Calculated properties

Crystal	Space group	Case	Method	Result
MgAl28O42	No. 1	no spin	r2SCAN	average volume per atom 8.7 Å³/atom
Ta5Ge3	No. 140	-	PBEsol	mass per unit volume 14.36 g cm⁻³; energy above the convex hull of competing phases 13 meV per atom; electronic DOS g(EF) 0.47 per eV per atom